When the second intermediate in the aqueous oxidation of the Si-Ge bond of SiH2(OH)-Ge(GeH3)3 (a cluster model of SiGe) by peracetic acid (3 further explicit waters, etchant at 1 mol/L, multistep oxidation; at this point: adduct) is calculated with ωB97M-V/SMD//B3LYP-D4, the Wiberg bond order between the central Si and the leaving Ge is 0.93, the net atomic charge of the silicon centre from intrinsic atomic orbitals is 0.87 e and the partial charge on the leaving germanium from intrinsic atomic orbital analysis is -0.18 e.